## ordered PbSe0.5S0.5 in P4/mmm, tetragonal, uniaxial [001] strain of +2.4%, laterally clamped
GGA-PBE results
strain energy: 5.415 meV atom⁻¹
longitudinal stress in uniaxial tension (+) or compression (−): 2.441 GPa

## Ga3Al in P4/mmm
GGA-PBE results
mean atomic volume: 18 Å3/atom

## Cd2HgS3 in I-4m2, -2% biaxial strain in the (001) plane
PET-OMat-S+D3(BJ) (machine-learned potential) results
strain energy: 2.825 meV atom⁻¹
average in-plane normal stress (+ tensile, − compressive): -0.885 GPa

## ordered Ga1.5Al0.5O3 in R3, rhombohedral
GGA-PBE results
E_form: -2.1 eV/atom

## Ni3SnBi in P-6m2
MACE-MPA-0 (machine-learned potential) results
bulk modulus B_0: 106 GPa

## ordered WSe0.25Te1.75 in P3m1, trigonal, -3% strain applied along the [1-100] axis
HSE06@PBE results
calculated direct gap E_g,dir: 1.193 eV

## Ca3 Ga4 Ni4 in I-43m, cubic
GGA-PBE results
unit-cell edge length a: 7.392 Å

## Fe4Co3Ni in P4/mmm
MACE-MPA-0 (machine-learned potential) results
lowest zone-center optical phonon frequency (negative if imaginary): 129.4 cm^-1